DFT results

1. Ga₄NP₃ (space group P3m1, no. 156), [11̄00] axis strained uniaxially by +1%: DFT-LDA strain energy per atom 0.638 meV per atom, uniaxial stress σ (positive in tension) 1.264 GPa
2. W (space group Pm3̄n, no. 223), [110] axis strained uniaxially by -1.5%: DFT (PBEsol) strain energy per atom 3.984 meV per atom, uniaxial stress σ (positive in tension) -5.189 GPa
3. Cs₃SO₄H (space group P4̄3m, no. 215), [111] axis strained uniaxially by +1%: PET-OMat-S (machine-learned potential) strain energy per atom 0.236 meV per atom, uniaxial stress σ (positive in tension) 0.301 GPa
4. MgCd2Hg2Te5 (space group Imm2), +4.5% biaxial strain in the (001) plane: PET-OMat-S (machine-learned potential) strain energy per atom 14.96 meV per atom, ⟨σ∥⟩ (tension positive) 1.374 GPa
5. zinc-blende GaN (space group F-43m), -0.8% uniaxial strain along [110]: MACE-MPA-0 (machine-learned potential) strain energy per atom 0.586 meV per atom, uniaxial stress σ (positive in tension) -2.010 GPa
6. C₃Si (space group Pmma, no. 51), +3% biaxial strain parallel to (001): DFT (PBEsol) strain energy per atom 25.74 meV per atom, ⟨σ∥⟩ (tension positive) 16.55 GPa
7. Ge₅Si₄C (space group Imm2, no. 44), ε_biax = +1% in the (001) plane, all other strains zero: SevenNet-l3i5 (machine-learned potential) strain energy per atom 2.153 meV per atom, ⟨σ∥⟩ (tension positive) 1.726 GPa
8. HfZr₂Pt₄Bi₄ (space group I4̄2m, no. 121), shear strain of +2.25% between the [100] and [001] directions: MACE-MPA-0 (machine-learned potential) strain energy per atom 1.450 meV per atom, shear stress 0.815 GPa
9. Cs2NaScCl6 double perovskite (space group Fm-3m), -1% biaxial strain in the (001) plane: PET-MAD-S 1.6 (machine-learned potential) strain energy per atom 0.997 meV per atom, ⟨σ∥⟩ (tension positive) -0.543 GPa
10. RbFeCl₃ (space group Pm3̄m, no. 221), [001] axis strained uniaxially by +0.75%: PET-OMat-S (machine-learned potential) strain energy per atom 0.137 meV per atom, uniaxial stress σ (positive in tension) 0.229 GPa
11. Hf2Ge (space group I4/mcm), +1% uniaxial strain along [001]: r2SCAN meta-GGA strain energy per atom 1.397 meV per atom, uniaxial stress σ (positive in tension) 2.343 GPa
12. RhSb₂ (space group P2₁/c, no. 14), +2.4% [100] uniaxial strain, lateral dimensions fixed: N12 strain energy per atom 7.011 meV per atom, uniaxial stress σ (positive in tension) 4.506 GPa
13. Cd₂SnPbPAs₃ (space group P1, no. 1), +1% biaxial strain parallel to (001): DFT (PBEsol) strain energy per atom 1.009 meV per atom, ⟨σ∥⟩ (tension positive) 0.626 GPa
14. PtFe₁₅ (space group Pm3̄m, no. 221), [001] axis strained uniaxially by +1%: MACE-MPA-0 (machine-learned potential) strain energy per atom 0.504 meV per atom, uniaxial stress σ (positive in tension) 1.305 GPa
15. Mg3Y4Sn (space group R-3m), -1.6% uniaxial strain along [11-20]: PET-OMAD-S (machine-learned potential) strain energy per atom 0.970 meV per atom, uniaxial stress σ (positive in tension) -0.732 GPa
16. In₂TeS (space group Ima2, no. 46), +1.2% biaxial strain parallel to (001): r2SCAN meta-GGA strain energy per atom 1.190 meV per atom, ⟨σ∥⟩ (tension positive) 0.555 GPa
17. Fr₉Bi₂Sb (space group Immm, no. 71), -0.75% biaxial strain parallel to (010): r2SCAN meta-GGA strain energy per atom 0.111 meV per atom, ⟨σ∥⟩ (tension positive) -0.044 GPa
18. Y₃Pd₂In₃ (space group P6̄2m, no. 189), -1.6% biaxial strain parallel to (0001): rMS-RPBEl (remark: doubtful) strain energy per atom 4.060 meV per atom
19. Fe3AlN4 (space group R3m), -1.2% biaxial strain in the (0001) plane: MACE-MPA-0 (machine-learned potential) strain energy per atom 2.707 meV per atom, ⟨σ∥⟩ (tension positive) -3.634 GPa
20. VNiAs (space group Pnma), +1% uniaxial strain along [100]: PET-MAD-S 1.6 (machine-learned potential) strain energy per atom 0.574 meV per atom, uniaxial stress σ (positive in tension) 1.501 GPa
21. delafossite AgAlO2 (space group R-3m), -2.4% uniaxial strain along [1-100], other dimensions held: DFT (PBEsol) strain energy per atom 6.478 meV per atom, uniaxial stress σ (positive in tension) -7.799 GPa
22. SrCu₂O₂ (space group I4₁/amd, no. 141), +1.5% biaxial strain parallel to (100): MACE-MPA-0+D3(BJ) (machine-learned potential) strain energy per atom 3.533 meV per atom, ⟨σ∥⟩ (tension positive) 2.509 GPa
23. KBa2BiO5 (space group Immm), -1.5% biaxial strain in the (010) plane, other dimensions held: SG4 strain energy per atom 6.088 meV per atom, ⟨σ∥⟩ (tension positive) -3.293 GPa
24. CaZrSiGeO₇ (space group P1, no. 1), -0.8% biaxial strain parallel to (001): SG4 strain energy per atom 1.265 meV per atom, ⟨σ∥⟩ (tension positive) -1.686 GPa
25. LuB₂C₂ (space group P4/mbm, no. 127), shear strain of +3% between the [110] and [001] directions: PET-MAD-S 1.6 (machine-learned potential) strain energy per atom 1.814 meV per atom, shear stress 1.988 GPa
26. alpha-MoO₃ (space group Pnma, no. 62), ε_biax = +2.4% in the (010) plane, all other strains zero: rev-vdW-DF2 strain energy per atom 3.644 meV per atom, ⟨σ∥⟩ (tension positive) 2.132 GPa
27. AlB₄N₅ (space group I4̄m2, no. 119), -1.5% biaxial strain parallel to (100): DFT (PBEsol) strain energy per atom 8.558 meV per atom, ⟨σ∥⟩ (tension positive) -13.83 GPa
28. PdPt₃In₄ (space group Im3̄m, no. 229), [110] axis strained uniaxially by -0.75%: CHGNet 0.3.0 (machine-learned potential) strain energy per atom -0.017 meV per atom, uniaxial stress σ (positive in tension) 0.157 GPa
29. In2AlGaSe6 (space group R3m), -0.75% uniaxial strain along [11-20]: PET-MAD-S 1.6+D3(BJ) (machine-learned potential) strain energy per atom 0.371 meV per atom, uniaxial stress σ (positive in tension) -0.625 GPa
30. InBi₄Se₇ (space group P3̄m1, no. 164), -1% biaxial strain parallel to (0001): r2SCAN+D3(BJ) strain energy per atom 0.897 meV per atom, ⟨σ∥⟩ (tension positive) -0.596 GPa
31. Ag3Cu4 (space group I4/mmm), -1% biaxial strain in the (001) plane: EAM (force field) (remark: doubtful: it relaxed to a cell whose proportions differ from the given one's by over 8%) strain energy per atom 0.585 meV per atom, ⟨σ∥⟩ (tension positive) -0.759 GPa
32. BaSrTi₂O₆ (space group P4mm, no. 99), +1.6% biaxial strain parallel to (001): r2SCAN meta-GGA strain energy per atom 6.099 meV per atom, ⟨σ∥⟩ (tension positive) 5.090 GPa